Calculated properties

Crystal; System; Theory; Shortest adsorbate–surface N–Al distance [Å]
NH2 on clean Al(111); intact molecule, surface coverage 0.91 nm^-2; RPBE; 2.04